Simulation summary

Formula & Space group & System & Theory & Remark & Computed bandgap of the PV cell absorber [eV] \\
\hline
BeZnSi2P4 & I-4 & - & HSE06, without spin-orbit coupling & - & 1.95 \\
CuInTeS & Cc, monoclinic & light: 638, lifetime: 1, gap: HSE06, bands: semilocal & HSE06, with r2SCAN's spin-orbit correction & - & 1.06 \\
CaSb$_{2}$Te$_{4}$ & R$\bar{3}$m, rhombohedral & - & HSE06, with r2SCAN's spin-orbit correction & - & 0.53 \\
ZnSb$_{2}$O$_{5}$ & Pbca, orthorhombic & - & HSE06, with r2SCAN's spin-orbit correction & - & 2.54 \\
SiAs4Te8 & F-43m & - & HSE06, with r2SCAN's spin-orbit correction & - & 0.57 \\
NaSi$_{2}$N$_{3}$ & Cmc2$_{1}$, orthorhombic & - & HSE06, without spin-orbit coupling & - & 5.81 \\
Mg$_{2}$Cd$_{2}$Te$_{3}$Se & Cm, monoclinic & light: lamp, lifetime: 1, gap: G0W0, bands: semilocal & G₀W₀@r2SCAN, with r2SCAN's spin-orbit correction & - & 2.32 \\
ScGeSe$_{3}$ & R$\bar{3}$, rhombohedral & light: lamp, lifetime: 1, gap: HSE06, bands: semilocal, electron mobility: 0.12 & HSE06, with r2SCAN's spin-orbit correction & with an input set by hand & 1.81 \\